{"compound": "HfNi₆Sn", "space_group": "P4/mmm, no. 123", "method": "MS-B86bl", "electronic density of states near the Fermi level (within about 0.4 eV) [states/eV per atom]": 0.602}